Computed values

ordered Sn$_{0.5}$Si$_{0.5}$O$_2$ (space group F-43m, no. 216) was studied in SevenNet-l3i5 (machine-learned potential), where its mean atomic volume equals 22.8 A^3/atom.